Computed values

Within ωB97M-V/C-PCM//B3LYP-D4, the aqueous cleavage of the Si-N bond of Si(SiH3)2(NH2)-NHSiH3 (a cluster model of silicon-rich nitride) by water (helped by H3PO4) (with 3 extra explicit water molecules and 1 M etchant, via an associative route) (remark: this method missed its lab check; the change with temperature is unreliable; probably overstates the barrier, as another protonated group would leave first; ωB97M-V's Si-N barriers are far below those from measured etch rates) is found to have a log10 of the pseudo-first-order Eyring rate constant per bond in s⁻¹ at 80 °C and 1 mol/L etchant of 6.8 and a log10 of the pseudo-first-order Eyring rate constant per bond in s⁻¹ at 160 °C and 1 mol/L etchant of 6.2. Within ωB97M-V/C-PCM//B3LYP-D4, the aqueous oxidation of the Ge-Ge bond of GeH3-GeH3 (a cluster model of germanium) by H2O2 with F⁻ (3 extra explicit H2O, preassociated etchant at 1 mol/L, concerted oxidation) (remark: this method missed its lab check; the change with temperature is unreliable; ωB97M-V's barriers for Ge and SiGe are far above those from measured etch rates) is found to have a log10 k (Eyring, per bond, k in s⁻¹, 80 °C, 1 M preassociated etchant) of -11.9. Within r2SCAN-D4/SMD//B3LYP-D4, the aqueous cleavage of the Zr-O bond of ZrF3-OSi(OH)3 (a cluster model of a silicate of Zr) by water (3 extra explicit H2O, pure water, hydrolysis reaction) (remark: this method missed its lab check; the change with temperature is unreliable; the metal has fewer neighbors than in many solids, so may react far more easily than its film; the metal may hold too few waters; ωB97M-V's barriers on metals are below measured ones; forms with a further bridge, which can be much lower, were left out) is found to have a log10(k_Eyring/s⁻¹) per bond at 80 °C in pure water of 5.2 and a log10(k_Eyring/s⁻¹) per bond at 160 °C in pure water of 6.6. the aqueous cleavage of the Si-O bond of Si(OSiH3)(CH3)2-OSiH3 (a cluster model of a low-k organosilicate) by H2F3⁻ (3 further explicit waters, etchant at 1 mol/L, associative path) was studied in ωB97M-V/C-PCM//B3LYP-D4 (remark: this method missed its lab check; the change with temperature is unreliable; a lower path may exist), where its log10 of the pseudo-first-order Eyring rate constant per bond in s⁻¹ at 80 °C and 1 mol/L etchant equals -1.1. the aqueous oxidation of the Si-Si bond of Si(SiH3)(OH)2-SiH3 (a cluster model of silicon) by ClO⁻ (3 further explicit waters, etchant at 1 mol/L, one-step oxidation) was studied in r2SCAN-D4/SMD//B3LYP-D4 (remark: this method missed its lab check; the change with temperature is unreliable; only the oxidant's O transfer was searched, and its Cl transfer may be much faster), where its log10 of the pseudo-first-order Eyring rate constant per bond in s⁻¹ at 80 °C and 1 mol/L etchant equals 5.3. the aqueous cleavage of the In-O bond of In(OH)2(H2O)-OIn(OH)2(H2O) (a cluster model of In2O3) by HF (3 further explicit waters, etchant at 1 mol/L, a path on which the metal first binds the new group) was studied in LC-ωPBE-D3(BJ)/SMD//B3LYP-D4 (remark: this method missed its lab check; the change with temperature is unreliable; the metal has fewer neighbors than in many solids, so may react far more easily than its film; the metal may hold too few waters; ωB97M-V's barriers on metals are below measured ones; forms with a further bridge, which can be much lower, were left out), where its log10 of the pseudo-first-order Eyring rate constant per bond in s⁻¹ at 80 °C and 1 mol/L etchant equals 7.4. Within ωB97M-V/C-PCM//B3LYP-D4, the oxidation of the Ge–Ge bond in the germanium cluster model GeH2(GeH3)–GeH3 by HO2⁻ in aqueous solution (4 additional explicit water molecules, 1 M etchant, single-step oxidation) (remark: this method missed its lab check; the change with temperature is unreliable; probably too high, as this functional overestimates saddles with a long O-O bond; ωB97M-V's barriers for Ge and SiGe are far above those from measured etch rates) is found to have a log10 of the pseudo-first-order Eyring rate constant per bond in s⁻¹ at 80 °C and 1 mol/L etchant of -5.3. the aqueous oxidation of the Si-Si bond of SiH3-SiH3 (a cluster model of silicon) by H2O2 with H3O⁺ (3 extra explicit H2O, preassociated etchant at 1 mol/L, concerted oxidation) was studied in LC-ωPBE-D3(BJ)/SMD//B3LYP-D4 (remark: this method missed its lab check; the change with temperature is unreliable), where its log10 k (Eyring, per bond, k in s⁻¹, 80 °C, 1 M preassociated etchant) equals -10.6. the cleavage of the Ge–Si bond by HF in water for the Ge(SiH3)(OH)2-SiH3 cluster model of SiGe (etchant 1 mol dm⁻³, 1 additional explicit solvent water, direct route with no adduct) was studied in r2SCAN-D4/SMD//B3LYP-D4 (remark: this method missed its lab check; the change with temperature is unreliable; ωB97M-V's barriers for Ge and SiGe are far above those from measured etch rates), where its log10 of the pseudo-first-order Eyring rate constant per bond in s⁻¹ at 80 °C and 1 mol/L etchant equals -13.3. silicon–hydrogen bond cleavage by the NH2O⁻ ion in water for silicon modeled as a Si(SiH3)2(OH)-H cluster (with 3 extra explicit water molecules and 1 M etchant, via an associative route) was studied in r2SCAN-D4/SMD//B3LYP-D4 (remark: this method missed its lab check; the change with temperature is unreliable), where its log10 of the pseudo-first-order Eyring rate constant per bond in s⁻¹ at 80 °C and 1 mol/L etchant equals 5.8. Within ωB97M-V/C-PCM//B3LYP-D4, the aqueous cleavage of the Si-O bond of SiF-O at a bridgehead of the cage Si(OSiH2O)3SiH (a cluster model of SiO2) by HF (3 further explicit waters, etchant at 1 mol/L, associative path) (remark: this method missed its lab check; the change with temperature is unreliable) is found to have a log10 of the pseudo-first-order Eyring rate constant per bond in s⁻¹ at 80 °C and 1 mol/L etchant of 1.9. the aqueous cleavage of the Si-H bond of Si(CH3)3-H (a cluster model of hydrogen-rich SiC or SiCO) by OH⁻ (3 further explicit waters, etchant at 1 mol/L, associative path) was studied in LC-ωPBE-D3(BJ)/SMD//B3LYP-D4 (remark: this method missed its lab check; the change with temperature is unreliable), where its log10 of the pseudo-first-order Eyring rate constant per bond in s⁻¹ at 80 °C and 1 mol/L etchant equals -1.3. Within LC-ωPBE-D3(BJ)/SMD//B3LYP-D4, the aqueous cleavage of the Si-O bond of Si(OH)-O at a corner of the cube Si8O12, whose other corners bear H (a cluster model of SiO2) by HF2⁻ (with 3 extra explicit water molecules and 1 M etchant, via an associative route) (remark: this method missed its lab check; the change with temperature is unreliable) is found to have a log10 of the pseudo-first-order Eyring rate constant per bond in s⁻¹ at 80 °C and 1 mol/L etchant of 2.4. neutral hydrolysis of the Sn–N bond of SnF3-NHSn(OH)3 (a model cluster for the oxidized tin nitride surface) in water (3 extra explicit H2O, pure water, hydrolysis reaction) was studied in ωB97M-V/C-PCM//B3LYP-D4 (remark: this method missed its lab check; the change with temperature is unreliable; the metal has fewer neighbors than in many solids, so may react far more easily than its film; the metal may hold too few waters; ωB97M-V's barriers on metals are below measured ones; forms with a further bridge, which can be much lower, were left out), where its log10(k_Eyring/s⁻¹) per bond at 80 °C in pure water equals 0.1 and its log10(k_Eyring/s⁻¹) per bond at 160 °C in pure water equals 2.5. Within ωB97M-V/C-PCM//B3LYP-D4, wet-chemical Si-Ge bond oxidation in SiGe (Si(OH)3-GeH3 cluster) by aqueous H2O2 containing HF (extra explicit H2O: 3, etchant: 1 M and preassociated, oxidation: multistep) (remark: this method missed its lab check; the change with temperature is unreliable; ωB97M-V's barriers for Ge and SiGe are far above those from measured etch rates) is found to have a log10 k (Eyring, per bond, k in s⁻¹, 80 °C, 1 M preassociated etchant) of -4.3. HF-mediated aqueous cleavage of the Si-O bond, deposited-SiO2 cluster model Si(OH)3-OC2H5 (with 3 extra explicit water molecules and 1 M etchant, via an associative route) was studied in LC-ωPBE-D3(BJ)/SMD//B3LYP-D4 (remark: this method missed its lab check; the change with temperature is unreliable), where its log10 of the pseudo-first-order Eyring rate constant per bond in s⁻¹ at 80 °C and 1 mol/L etchant equals 0.8. Within r2SCAN-D4/SMD//B3LYP-D4, the aqueous cleavage of the Si-O bond of Si(OSiH3)(OH)2-OSiH3 (a cluster model of SiO2) by water (4 further explicit waters, in pure water, associative path) (remark: this method missed its lab check; the change with temperature is unreliable) is found to have a log10(k_Eyring/s⁻¹) per bond at 80 °C in pure water of 1.3 and a log10(k_Eyring/s⁻¹) per bond at 160 °C in pure water of 1.3. H3O⁺-assisted cleavage of the Si–O bond by H3PO4 in water for the Si(OSiH3)2(OH)-OSiH3 cluster model of SiO2 (reactants plus 3 explicit H2O, preformed etchant complex conc. 1 M, associative mechanism) was studied in ωB97M-V/C-PCM//B3LYP-D4 (remark: this method missed its lab check; the change with temperature is unreliable), where its log10 k (Eyring, per bond, k in s⁻¹, 80 °C, 1 M preassociated etchant) equals -2.2 and its log10 k (Eyring, per bond, k in s⁻¹, 160 °C, 1 M preassociated etchant) equals -1.7. aqueous Si–N bond cleavage in Si(OH)3-NHSi(OH)3 (Si3N4 cluster model) by H2O with the assistance of NH3 (with 3 extra explicit water molecules and 1 M etchant, via an associative route) was studied in PBE0-D3(BJ)/SMD//B3LYP-D4 (remark: this method missed its lab check; the change with temperature is unreliable; ωB97M-V's Si-N barriers are far below those from measured etch rates), where its log10 of the pseudo-first-order Eyring rate constant per bond in s⁻¹ at 80 °C and 1 mol/L etchant equals 3.1. Within ωB97M-V/C-PCM//B3LYP-D4, the aqueous cleavage of the Ge-Si bond of GeH2(SiH3)-SiH3 (a cluster model of SiGe) by OH⁻ (1 further explicit water, etchant at 1 mol/L, direct path with no adduct) (remark: this method missed its lab check; the change with temperature is unreliable; with so few waters the barrier may be far off; ωB97M-V's barriers for Ge and SiGe are far above those from measured etch rates) is found to have a log10 of the pseudo-first-order Eyring rate constant per bond in s⁻¹ at 80 °C and 1 mol/L etchant of -0.1. Within ωB97M-V/C-PCM//B3LYP-D4, the attack of HF2⁻, accompanied by NH4⁺, that cleaves the Si–O bond of Si(OSiH3)(OH)F-OSiH3 (a molecular model of SiO2) in water (reactants plus 3 explicit H2O, preformed etchant complex conc. 1 M, associative mechanism) (remark: this method missed its lab check; the change with temperature is unreliable) is found to have a log10 k (Eyring, per bond, k in s⁻¹, 80 °C, 1 M preassociated etchant) of 4.9. aqueous Sn-O scission with OH⁻ as the etching species (SnF3-OSn(OH)3 cluster for SnO2) (3 additional explicit water molecules, 1 M etchant, hydrolysis) was studied in ωB97M-V/C-PCM//B3LYP-D4 (remark: this method missed its lab check; the change with temperature is unreliable; the metal has fewer neighbors than in many solids, so may react far more easily than its film; the metal may hold too few waters; ωB97M-V's barriers on metals are below measured ones; forms with a further bridge, which can be much lower, were left out), where its log10 of the pseudo-first-order Eyring rate constant per bond in s⁻¹ at 80 °C and 1 mol/L etchant equals 1.5. Within ωB97M-V/C-PCM//B3LYP-D4, the aqueous cleavage of the W-O bond of WO2(OH)-OWO2OH (a cluster model of WO3) by water (4 further explicit waters, in pure water, hydrolysis) (remark: this method missed its lab check; the change with temperature is unreliable; the metal has fewer neighbors than in many solids, so may react far more easily than its film; the metal may hold too few waters; ωB97M-V's barriers on metals are below measured ones; forms with a further bridge, which can be much lower, were left out) is found to have a log10(k_Eyring/s⁻¹) per bond at 80 °C in pure water of 6.0 and a log10(k_Eyring/s⁻¹) per bond at 160 °C in pure water of 7.3. Within LC-ωPBE-D3(BJ)/SMD//B3LYP-D4, the aqueous cleavage of the Ge-Ge bond of Ge(GeH3)(OH)2-GeH3 (a cluster model of germanium) by HF (1 further explicit water, etchant at 1 mol/L, direct path with no adduct) (remark: this method missed its lab check; the change with temperature is unreliable; ωB97M-V's barriers for Ge and SiGe are far above those from measured etch rates) is found to have a log10 of the pseudo-first-order Eyring rate constant per bond in s⁻¹ at 80 °C and 1 mol/L etchant of -17.7.